Calculated properties

- Hf₃Pd₄In in P4/mmm, No. 123: r²SCAN 400–700 nm absorption cross section per volume of a sphere in water in the small-particle limit 21 μm²/μm³, 700–1350 nm absorption cross section per volume of a sphere in water in the small-particle limit 7.0 μm²/μm³